Calculated properties

Q: What does r²SCAN+rVV10 with HSE06 band edges give for Cmce LaOS(201) on Fm-3m CaF2(110)?
A: The Ev(film) - Ev(substrate) is 4.98 eV and the Ec(film) - Ec(substrate) is -2.00 eV.

Task: estimate the hybrid DFT (HSE06) result for I-42d CdGeAs2(110) on P-4m2 AlInAs2(100) [zincblende (110)] (remark: not checked against measurements).
Answer: Ev(film) - Ev(substrate) 0.21 eV and Ec(film) - Ec(substrate) -0.75 eV

Task: estimate the r²SCAN+rVV10 with HSE06 band edges result for cubic ZrO2(110)/Nb2O5(100).
Answer: Ev(film) - Ev(substrate) -0.17 eV and Ec(film) - Ec(substrate) 0.71 eV

Task: estimate the r²SCAN+rVV10 with HSE06 band edges result for GaP(110)/AlNbO4(20-1).
Answer: Ev(film) - Ev(substrate) 2.11 eV and Ec(film) - Ec(substrate) -0.79 eV